Simulation summary

Q: What does r2SCAN+rVV10 give for wurtzite AlN in which Ti replaces 2.08% of the cations and C replaces 2.08% of the anions (zero external stress, single Al₄₇TiCN₄₇ SQS cell, lowest-lying free (unconstrained) switching path found, 48-f.u. cell) (remark: not checked against measurements)?
A: The switching barrier Eb is 92.2 meV per formula unit.

Task: estimate the r2SCAN+rVV10 result for a vacuum-separated ZrO₂ (101) slab containing 8 cation planes and constructed from the non-centrosymmetric orthorhombic structure (space group Pca2_1) (peroxide-type oxygen adsorption on both sides, 1 O per side per 37 Å² cell, polar c-axis) (remark: not checked against measurements; it may have no barrier to the lower form; only metastable).
Answer: vacuum level difference between the polar faces (positive minus negative) -2.87 eV

Q: What does r2SCAN with HSE06 band edges give for a silicon-for-barium substitution in rhombohedral barium titanate [R3m, No. 160] (remark: the host's gap is unsure)?
A: The (0/+2) CTL above the VBM is 3.14 eV and the (0/+2) CTL below the CBM is 0.82 eV.

Task: estimate the optB88-vdW//rev-vdW-DF2 result for the reaction CH₃CH₂OH* → CH₂CH₂OH* + H* on Ru(0001) precovered with 0.6 p-cymene per nm² (1.59 nm² cell, cymene: p-cymene) (remark: the same calculation in rev-vdW-DF2 missed its lab check on clean surfaces' barriers; any barrier to entering the layer is left out).
Answer: apparent activation energy relative to the gas-phase reactant -0.04 eV

Q: What does HSE06 give for an O atom (bonded to 1 H at 1.01 Å and 2 Al at 1.75 to 1.85 Å; bonded to the added H; 2.3 Å into the amorphous Al2O3 from the interface) at an O vacancy with added 2 H (charge +4; 2.0 Å into the amorphous Al2O3 from the interface) in a stack of amorphous Al2O3 on amorphous SiO2 (remark: one small model of the interface; includes a wider rearrangement of the stack; an unsure alignment; atoms move off their sites; the passivant doesn't stay bonded at the defect)?
A: The ground-state O partial charge from intrinsic atomic orbitals is -0.79 e.

Task: estimate the r2SCAN+rVV10 result for a perovskite (BaZrO₃)_8 cell with 1 O missing and Ga occupying 2 of the Zr positions (lowest-energy supercell configuration found, free of stress, orthorhombic Amm2, pseudocubic cell edges a ≤ b ≤ c) (remark: not checked against measurements; its symmetry isn't settled).
Answer: cell parameter a 4.126 Å, unit cell parameter b 4.126 Å, c-axis lattice constant 4.189 Å, V/f.u. 71.33 Å^3 and average bond angle at the anions bridging octahedra 175.6 °

Q: What does DD-r2SCAN give for a lithium-for-gallium substitution next to a titanium-for-gallium substitution in β-gallium oxide [C2/m, No. 12] (charge-state-specific ground-state geometry) (remark: the supercell may bias an open shell's anisotropy; not checked against measurements)?
A: The P_min (q = 0), lowest principal value of the elastic dipole tensor Pij (P > 0 for expansion) is 1.8 eV, the second-largest principal component of the elastic dipole tensor for charge state 0 (positive if the defect expands the lattice) is 2.2 eV and the maximum eigenvalue of the elastic dipole tensor Pij for q = 0 (positive = expansive) is 5.7 eV.

Q: What does LAK on r2SCAN geometries give for diamond (Fd-3m) with Sb on 1.56% of the C sites (2.8×10²¹ cm⁻³) (periodic array of neutral dopants, at the undoped r2SCAN lattice, no spin-orbit coupling) (remark: not checked against measurements)?
A: The M_rms·V_cell for dopant scattering of electrons (q = 0.88 Å⁻¹, states 0.00 eV from Ec) is 47 eV Å³.

Task: estimate the ωB97M-V//ωB97X-D3(BJ) result for the reactant complex of the gas-phase protolysis Si(CH3)3(N(CH3)2) + CH3C(O)OH → Si(CH3)3(OC(CH3)(O)) + HN(CH3)2 (multiplicity = 1) (remark: not checked against measurements).
Answer: enthalpy minus the summed enthalpies of the isolated reactants, all at 298 K -44.7 kJ mol⁻¹

Task: estimate the r2SCAN+rVV10 on rev-vdW-DF2 geometries result for an ordered monolayer of the aminosilane C11H19NSi (O-H* + R-SiMe2(NMe2) → O-SiMe2R* + HNMe2, R = benzyl) on (0001) face of 4H-SiC fully covered with OH, one on each surface Si atom (surface density 2.44 molecules per nm², 1 in each cell) (remark: not checked against measurements; on the hexagonally stacked one of this polytype's two terraces).
Answer: ΔE_rxn per molecule (vs uncoated surface + gas, negative if favourable) -0.46 eV

Q: What does r2SCAN give for an O atom (bonded to 5 In; 3.02 Å from the defect) at interstitial H (charge -1; as a hydroxyl; nearest metals Ga at 2.6 Å, In at 2.7 Å, In at 2.7 Å, In at 2.8 Å and Ga at 3.0 Å) in In-Ga-O in the amorphous phase (In:Ga at. ratio 2:1) (remark: such values missed their lab check; a learned potential made the glass; it may ionize in a larger cell; metals trap two of the electrons, and in HSE06 such forms are almost never as stable as charge +1)?
A: The oxygen-17 quadrupolar coupling C_Q is 2.04 MHz and the EFG asymmetry parameter η is 0.37.

Task: estimate the r2SCAN ΔSCF on HSE06 geometries result for a Hf atom (bonded to 6 O at 2.02 to 2.26 Å; 3.1 Å from the defect's centre; 3.6 Å into the amorphous HfO2 from the interface) at an O vacancy with added S (charge +6; 2.2 Å into the amorphous HfO2 from the interface) in a stack of amorphous HfO₂ film on amorphous In₂O₃ (remark: atoms' shifts narrowly missed their lab check; one small model of the interface; includes a wider rearrangement of the stack; the frozen core made Hf's shifts 21% too large in test molecules).
Answer: ΔEB(Hf 4f) referenced to the average line position inside the a-HfO₂ layer without the defect 0.77 eV

Q: What does r2SCAN give for an N dangling bond (backed by two Si) near the interface of SiO2 on Si3N4 (model 2) (1.6 Å from interface 2 on the amorphous Si₃N₄ side) (remark: one site in one model; shallow levels aren't counted)?
A: The thermodynamically stable charge state with EF at the valence band maximum of amorphous Si₃N₄ is 0.00 e and the most stable charge state when EF lies at the CBM of a-Si₃N₄ is -1 e.

Q: What does HISS give for interstitial O near the interface of Al2O3 on cation-terminated In0.5Ga0.5As(001) (6.0 Å into the In0.5Ga0.5As from interface 2, the lower cation-terminated (001) face of In0.5Ga0.5As against Al2O3, bonded to 1 As + 1 Ga + 1 In at charge +2, bonded to 2 Ga + 2 In at charge -2, Fermi level at the VBM of In0.5Ga0.5As, against O2 molecules) (remark: one site in one model; not checked against measurements)?
A: The formation energy (q = 0) is -1.25 eV.

Task: estimate the r2SCAN result for an aluminum-for-indium substitution next to a silicon-for-indium substitution in c-indium oxide (charge +1, C1 symmetry, atom: the defect's Si, with 4 O as neighbours) (remark: the structure may be metastable in r2SCAN; the defect has a further local mode, which wasn't calculated).
Answer: highest local vibrational mode (LVM) frequency with only this atom allowed to move 608 cm^-1, middle principal Einstein frequency of the atom with the rest of the lattice held fixed 551 cm^-1 and lowest principal Einstein frequency of the atom with the rest of the lattice held fixed 522 cm^-1

Task: estimate the binary-encounter-Bethe (BEB) theory on G0W0 levels//ωB97X-D3(BJ) result for gaseous Ti(OMe) (name: methoxotitanium) (remark: not checked against measurements; a ground state's spin is unsure).
Answer: peak value of the total electron ionisation cross-section Q_ion 10.4 Å² and electron impact energy at maximum σ_ion 71 eV